DFT results

DFT (r2SCAN) run on MgLi2SnTe4 (I-4), at 2 GPa finished: atomic volume = 30.9 A^3/atom